According to r2SCAN+rVV10, Ag<sub>2</sub>CuFeO<sub>8</sub>P<sub>2</sub> (space group P-4, tetragonal) (under uniaxial strain of +3% in the [001] direction, other dimensions fixed) has a calculated band gap of 0.0 eV.
According to r2SCAN, Li<sub>3</sub>NaO<sub>4</sub> (space group P-1, triclinic) (P-1-ordered, unlike-pair fraction 56%) (remark: doubtful: the cells may differ in a second way, such as a distortion that only some of them made, so their differences needn't come from the stated change) has an energy relative to the Cm order of -38.97 meV/atom.